{"formula": "reaction Ru(CH2CHCHCH2)(PhEt)* → Ru(CH2CHCHCH2)* + PhEt* on Ru(0001) precovered with 10.1 H per nm²", "case": "1.59 nm² cell, PhEt: ethylbenzene", "xc": "harmonic transition-state theory on r2SCAN+rVV10//rev-vdW-DF2", "remark": "the same calculation in rev-vdW-DF2 missed its lab check on clean surfaces' barriers; the barrier may be far too high, as the path may not begin at the reactant's lowest pose; the search may have missed a lower arrangement of the layer; may be too fast, as any rise to the separated fragments isn't counted", "log₁₀ of the forward rate constant kf (s⁻¹) at 200 °C": 7.7, "log₁₀ of the forward rate constant kf (s⁻¹) at 300 °C": 8.7, "log₁₀ of the forward rate constant kf (s⁻¹) at 400 °C": 9.3, "log10 of the unblocked reaction probability per gas-surface encounter at 300 °C (no blocking by the layer)": 0.0}
{"formula": "c-[CCHCHCHCHCH]* + O* → c-[CCCHCHCHCH]* + OH* on Mo(321)", "xc": "harmonic transition-state theory on rev-vdW-DF2", "remark": "this method missed its lab check on barriers", "log10(kf/s⁻¹) at 200 °C, per site at unit coverages": 2.0, "log10(kf/s⁻¹) at 300 °C, per site at unit coverages": 4.0, "log10(kf/s⁻¹) at 400 °C, per site at unit coverages": 5.4, "log10 of the reverse rate constant in s⁻¹ at 300 °C, per site at unit coverages": 5.0}
{"formula": "O₂* dissociation to 2 O* on Rh(111)", "xc": "harmonic transition-state theory on optB88-vdW//rev-vdW-DF2", "remark": "the same calculation in rev-vdW-DF2 missed its lab check on barriers", "log₁₀ of the forward rate constant kf (s⁻¹) at 200 °C": 12.4, "log₁₀ of the forward rate constant kf (s⁻¹) at 300 °C": 12.5, "log₁₀ of the forward rate constant kf (s⁻¹) at 400 °C": 12.6, "log10 of the reverse rate constant in s⁻¹ at 300 °C, per site at unit coverages": -10.9, "log10 of the reactive sticking probability at 300 °C": 0.0}